tetragonal HgS in #136
functional: HSE
calculated bandgap energy: 0.56 eV
measured: HgS (red HgS, P3121): band gap 2.1 eV

Ti$_2$AlC MAX phase in #194, biaxially strained by +1.5% in the (10$\bar{1}$0) plane
functional: HSE
calculated bandgap energy: 0.00 eV
measured: unstrained Ti2AlC (MAX phase, P63/mmc): band gap 0 eV (a metal, no gap)

Nb2Fe7 in Fmmm
functional: PBEsol+DMFT
calculated bandgap energy: 0.00 eV

monoclinic Hg$_2$Be$_2$S$_3$Te in #8
functional: GGA-PBEsol
calculated bandgap energy: 0.61 eV

rhombohedral Cu$_3$AuS$_2$ in #155, uniaxially strained by +1.5% along [0001]
functional: N12-SX
calculated bandgap energy: 1.98 eV

triclinic C$_6$H$_4$F$_8$N$_2$O$_6$ in #2, under 1 GPa
functional: HISS
calculated bandgap energy: 7.26 eV

CeZnIn in P63/mmc, +2.25% biaxial strain in the (11-20) plane, other dimensions held
functional: HSEsol
calculated bandgap energy: 0.00 eV

Hf2TiNiSi4 in Pmm2
functional: MS-PBEl
calculated bandgap energy: 0.00 eV

orthorhombic Sn$_3$GeO$_8$ in #47, biaxially strained by +0.5% in the (010) plane
functional: HSE06@PBE
calculated bandgap energy: 2.51 eV

C3H7PO2 in P-1, at 2 GPa
functional: r2SCAN+D3(BJ)
calculated bandgap energy: 4.26 eV

trigonal MoCr$_3$Al$_2$C$_2$ in #156, biaxially strained by -0.5% in the (10$\bar{1}$0) plane
functional: HSE
calculated bandgap energy: 0.00 eV

In2ScAlO6 in C2/m
functional: HSE
calculated bandgap energy: 3.24 eV

LiSc2NbO6 in R3
functional: HSE
calculated bandgap energy: 5.54 eV

Cd2LaPt in Cmcm
functional: r²SCAN
calculated bandgap energy: 0.00 eV

orthorhombic Ti$_3$Ir$_2$NiIn$_2$Si in #38, Pm-type order, 30% pairs of dissimilar atoms
functional: GGA-PBEsol
calculated bandgap energy: 0.00 eV

orthorhombic Ca$_2$SnSe$_4$ in #65
functional: HSE
calculated bandgap energy: 1.23 eV

monoclinic La$_3$Cu$_2$Zn$_4$ in #12, shear strain of +1.2% between the [100] and [010] directions
functional: HSE
calculated bandgap energy: 0.00 eV

Bi5As4Te in Immm, at 1 GPa
functional: r²SCAN
calculated bandgap energy: 0.00 eV

trigonal RePt$_2$SSe$_5$ in #156
functional: BEEF-vdW
remark: doubtful: it relaxed to a cell whose proportions differ from the given one's by over 8%
calculated bandgap energy: 0.00 eV

orthorhombic Ga$_2$STe$_2$ in #44, biaxially strained by +0.75% in the (100) plane
functional: DSH
calculated bandgap energy: 2.70 eV

Ag2ZnSiSSe3 in Cm, -1.2% biaxial strain in the (001) plane
functional: WC
calculated bandgap energy: 0.95 eV

rhombohedral Pb$_2$SnCd$_2$Te$_5$ in #160
functional: HSE
calculated bandgap energy: 0.00 eV

monoclinic LaY$_3$Ge$_2$Mo$_2$O$_{16}$ in #5, biaxially strained by +3% in the (010) plane
functional: HSE
calculated bandgap energy: 3.68 eV

orthorhombic Ir$_3$Cu$_2$Zn$_3$ in #71, in the Ni$_3$Cu$_2$Zn$_3$ lattice
functional: GGA-PBEsol
calculated bandgap energy: 0.00 eV